Computed values

DFT (r2SCAN) run on Cs2Te3 (Cmc21, orthorhombic) finished: length of lattice vector a = 8.709 Å, b lattice parameter = 12.35 Å, cell parameter along the c axis = 8.755 Å, ρ = 4.577 g cm⁻³, ⟨dNN⟩ = 3.222 Å, nearest-neighbor distance averaged over Te atoms = 2.797 Å
DFT (r2SCAN) run on LiMnO4 (lithium permanganate) (Cmcm, orthorhombic), Na_Li defect, 1 in 8 finished: length of lattice vector a = 5.499 Å, b lattice parameter = 8.372 Å, cell parameter along the c axis = 6.388 Å, doped-site bond distance d_avg, averaged over the 6 nearest neighbours = 2.310 Å, per-atom volume change ΔV/V0 = 3.088 %
r2SCAN+D3(BJ) run on Ta3NbMoS10 (Cm, monoclinic) finished: length of lattice vector a = 5.706 Å, b lattice parameter = 3.294 Å, cell parameter along the c axis = 30.46 Å
DFT (PBEsol) run on Fe3Pt2Ni5 (P4/mmm, tetragonal), Co_Ni defect (site 2 of 3), 20% Co finished: length of lattice vector a = 2.583 Å, cell parameter along the c axis = 17.63 Å, doped-site bond distance d_avg, averaged over the 12 nearest neighbours = 2.561 Å, per-atom volume change ΔV/V0 = 0.111 %
DFT (PBEsol) run on NbPd2 (Immm) finished: length of lattice vector a = 2.807 Å, b lattice parameter = 3.907 Å, cell parameter along the c axis = 8.348 Å
DFT (r2SCAN) run on Au2CuSn3 (Cmcm, orthorhombic), Pt_Au defect, 12.5% Pt finished: length of lattice vector a = 4.231 Å, b lattice parameter = 22.21 Å, cell parameter along the c axis = 5.460 Å, doped-site bond distance d_avg, averaged over the 8 nearest neighbours = 2.766 Å, per-atom volume change ΔV/V0 = -1.135 %
DFT (r2SCAN) run on ScNi2Al (Fm-3m, cubic), Cu_Ni defect, 1 in 16 finished: length of lattice vector a = 6.017 Å, doped-site bond distance d_avg, averaged over the 8 nearest neighbours = 2.626 Å, per-atom volume change ΔV/V0 = 0.480 %
DFT (r2SCAN) run on Sn2Ge3Si7 (Pm, monoclinic) finished: length of lattice vector a = 5.686 Å, b lattice parameter = 4.017 Å, cell parameter along the c axis = 12.05 Å
hybrid DFT (HSE06) run on LaO2 (Immm) finished: length of lattice vector a = 3.722 Å, b lattice parameter = 4.426 Å, cell parameter along the c axis = 11.98 Å, ρ = 5.753 g cm⁻³, ⟨dNN⟩ = 2.059 Å, minimum atomic pair distance r_min = 1.470 Å
DFT (r2SCAN) run on orthorhombic perovskite cadmium metastannate, Bi_Cd defect, 1 in 8 finished: length of lattice vector a = 5.640 Å, b lattice parameter = 7.963 Å, cell parameter along the c axis = 5.526 Å, doped-site bond distance d_avg, averaged over the 8 nearest neighbours = 2.504 Å, per-atom volume change ΔV/V0 = 2.402 %
DFT (r2SCAN) run on Ti6PdAu (Pm-3) finished: length of lattice vector a = 5.063 Å
DFT (r2SCAN) run on half-Heusler TiPtGe (F-43m), Cr substituting for Ti, 12.5% Cr finished: length of lattice vector a = 5.945 Å, doped-site bond distance d_avg, averaged over the 4 nearest neighbours = 2.562 Å, per-atom volume change ΔV/V0 = -0.222 %
r2SCAN+rVV10 run on hexagonal GeSb4Te7 (P-3m1), Mn substituting for Ge, 1 in 4 finished: length of lattice vector a = 4.271 Å, cell parameter along the c axis = 24.12 Å, doped-site bond distance d_avg, averaged over the 6 nearest neighbours = 2.917 Å, per-atom volume change ΔV/V0 = -0.242 %
DFT (r2SCAN) run on Ag3In4Sn (P3m1, trigonal), Ga_In defect (next to 3 Ag and 9 In), 1 in 16 (remark: doubtful: the cells may differ in a second way, such as a distortion that only some of them made, so their differences needn't come from the stated change) finished: length of lattice vector a = 3.159 Å, cell parameter along the c axis = 21.10 Å, doped-site bond distance d_avg, averaged over the 12 nearest neighbours = 3.119 Å, per-atom volume change ΔV/V0 = -0.333 %
r2SCAN+D3(BJ) run on RbVOI4 (C2/m, monoclinic) finished: length of lattice vector a = 15.11 Å, b lattice parameter = 3.596 Å, cell parameter along the c axis = 8.803 Å, ρ = 4.800 g cm⁻³, ⟨dNN⟩ = 2.628 Å, avg. distance from V to its 2 NNs = 1.798 Å
DFT (r2SCAN) run on T′-lanthanum cuprate, K_La defect, 1 in 10 finished: length of lattice vector a = 3.972 Å, cell parameter along the c axis = 12.85 Å, doped-site bond distance d_avg, averaged over the 4 nearest neighbours = 2.587 Å, per-atom volume change ΔV/V0 = 0.846 %
DFT (r2SCAN) run on tetragonal silver gallium sulfide, Sc_Ag defect, 1 in 16 finished: length of lattice vector a = 5.760 Å, cell parameter along the c axis = 10.45 Å, doped-site bond distance d_avg, averaged over the 4 nearest neighbours = 2.535 Å, per-atom volume change ΔV/V0 = 0.729 %
DFT (r2SCAN) run on AgCu2O4 (C2/c, monoclinic) finished: length of lattice vector a = 7.727 Å, b lattice parameter = 10.09 Å, cell parameter along the c axis = 5.464 Å
DFT (r2SCAN) run on Ba2CuO4 (I4/mmm, tetragonal) finished: length of lattice vector a = 4.009 Å, cell parameter along the c axis = 12.91 Å [measured: Ba2CuO4 (I4/mmm): a = 3.85, c = 14.6 Å (film)]
DFT (PBEsol) run on ordered CaZn2Ga1.5Al0.5 (P-4m2, tetragonal) finished: length of lattice vector a = 4.073 Å, cell parameter along the c axis = 11.09 Å
DFT (PBEsol) run on Ag3TeS3 (P21/m) finished: length of lattice vector a = 7.936 Å, b lattice parameter = 4.725 Å, cell parameter along the c axis = 8.302 Å
hybrid DFT (HSE06) run on MnB2TiO6 (R-3), Al substituting for B, 25% Al finished: length of lattice vector a = 4.785 Å, cell parameter along the c axis = 14.93 Å, doped-site bond distance d_avg, averaged over the 3 nearest neighbours = 1.799 Å, per-atom volume change ΔV/V0 = 3.239 %
DFT (r2SCAN) run on Ga2Al2As3Sb (Cmm2) finished: length of lattice vector a = 8.196 Å, b lattice parameter = 8.204 Å, cell parameter along the c axis = 5.793 Å
DFT (r2SCAN) run on Hf3Si2 (P4/mbm), Pd substituting for Si, 1 in 12 finished: length of lattice vector a = 7.026 Å, cell parameter along the c axis = 3.664 Å, doped-site bond distance d_avg, averaged over the 9 nearest neighbours = 2.777 Å, per-atom volume change ΔV/V0 = 0.811 %